First-principles data

Na2CaNpSe4 (space group P2/m, no. 10)
functional: r2SCAN+rVV10
magnetic moment: 0.00 μ_B/atom

La2VPt3Ge4 (space group P-4m2)
functional: DFT (r2SCAN)
magnetic moment: 0.00 μ_B/atom

Ce5YS6 (space group C2/m, no. 12)
functional: DFT (r2SCAN)
magnetic moment: 0.00 μ_B/atom

K6PuBr8 (space group R-3, no. 148)
functional: r2SCAN+rVV10
magnetic moment: 0.40 μ_B/atom

SrCuCrS3 (space group P21/m)
functional: DFT (r2SCAN)
magnetic moment: 0.00 μ_B/atom

KHg2UCl6 (space group Fm-3m)
functional: r2SCAN+U
magnetic moment: 0.10 μ_B/atom

Li2FeF5 (space group C2/c, no. 15)
functional: r2SCAN+U
magnetic moment: 0.00 μ_B/atom

Tl2BaMnBr6 (space group P21/c, no. 14)
functional: r2SCAN+U+rVV10
magnetic moment: 0.00 μ_B/atom

RuPdPt2 (space group P4/mmm)
functional: DFT (r2SCAN)
magnetic moment: 0.00 μ_B/atom

ScFeSi (space group Pnma, no. 62)
functional: DFT (r2SCAN)
magnetic moment: 0.00 μ_B/atom

NbNi2B2 (space group I4/mmm, no. 139)
functional: DFT (r2SCAN)
magnetic moment: 0.00 μ_B/atom

CeYCu2O2Te2 (space group P4mm)
functional: DFT (r2SCAN)
magnetic moment: 0.00 μ_B/atom

TiFeCo2Ir2Ga2 (space group P-4m2)
functional: DFT (r2SCAN)
magnetic moment: 0.75 μ_B/atom

Rb2KMn3Br9 (space group R-3m, no. 166)
functional: r2SCAN+U+rVV10
magnetic moment: 0.00 μ_B/atom

Zr2Mo3Mn (space group R-3m, no. 166)
functional: DFT (r2SCAN)
magnetic moment: 0.00 μ_B/atom

CeNiF6 (space group Fm-3m, no. 225)
functional: r2SCAN+U
magnetic moment: 0.25 μ_B/atom

PdZrF6 (space group P-31c, no. 163)
functional: DFT (r2SCAN)
magnetic moment: 0.00 μ_B/atom

Ni2CoFe3(PO4)6 (space group R3, no. 146)
functional: r2SCAN+U
magnetic moment: 0.61 μ_B/atom

C24H40CoN2Si2 (space group P-1, no. 2)
functional: r2SCAN+rVV10
magnetic moment: 0.01 μ_B/atom

MnPd3Cu4 (space group Immm)
functional: DFT (r2SCAN)
magnetic moment: 0.00 μ_B/atom

TlNpO4 (space group C2/c, no. 15)
functional: DFT (r2SCAN)
magnetic moment: 0.00 μ_B/atom

NiPd2 (space group C2/m, no. 12)
functional: DFT (r2SCAN)
magnetic moment: 0.53 μ_B/atom

Sc4Fe7Ge6 (space group Im-3m, no. 229)
functional: DFT (r2SCAN)
magnetic moment: 0.49 μ_B/atom

Ca3V2O3S4 (space group P63, no. 173)
functional: DFT (r2SCAN)
magnetic moment: 0.17 μ_B/atom